First-principles data

With HSE06 hybrid DFT, we obtain for an O vacancy holding two H in amorphous Ga-Zn oxide (Ga:Zn = 5:1) (remark: a learned potential made the glass; not checked against measurements) a standard deviation over sites of the lowest single-hop migration barrier for H moving between metal atoms, charge state 0 of 0.28 eV, a site-to-site standard deviation of the lowest single-hop barrier from two metal-bound H atoms to one metal-bound H and a hydroxyl group in charge state 0 of 0.28 eV and a site-to-site SD of min. single-hop barrier (2 metal-bound H → H2, charge 0) of 0.29 eV.